DFT results

HSE06, on the structure from r2SCAN gives lithium metaborate [Pbcm] a high-frequency dielectric constant (HSE06) of 2.52.
HSE06, on the structure from r2SCAN+rVV10 predicts that 2H-molybdenum diselenide has a high-frequency dielectric constant (HSE06) of 12.56. When MoSe2 (P63/mmc) is measured, the electronic permittivity is 17.1 (2H, in the basal plane, infrared reflectivity).